First-principles data

Crystal & Case & Functional & Result \\
\hline
reactant complex of the gas-phase ligand exchange Ru(acac)2(CO)2 + BH3 → RuH(acac)(CO)2 + BH2OC(CH3)(CHC(CH3)(O)) & singlet; acac: acetylacetonate & ωB97X-D3(BJ) & Ru-O bond length (bond that breaks during the reaction) 2.06 Å; MBO of the Ru–O bond that breaks in the reaction 0.69; B-H bond length (bond that breaks during the reaction) 1.21 Å; MBO of the B–H bond that breaks in the reaction 0.98; r(Ru–H) for the bond made in the reaction 3.06 Å; Mayer bond order (MBO) of the Ru–H bond created during the reaction 0.00 \\
transition state of the gas-phase ligand exchange Ru(acac)2(CO)2 + SiH(CH3)3 → RuH(acac)(CO)2 + Si(CH3)3(OC(CH3)(CHC(CH3)(O))) & singlet path; acac: acetylacetonate & ωB97X-D3(BJ) & Ru···O separation in the bond undergoing cleavage 2.09 Å; MBO of the breaking Ru–O bond 0.32; Si···H separation in the bond undergoing cleavage 1.70 Å; MBO of the breaking Si–H bond 0.39; forming Ru–H bond length 1.65 Å; Mayer bond index for the forming Ru-H bond 0.54 \\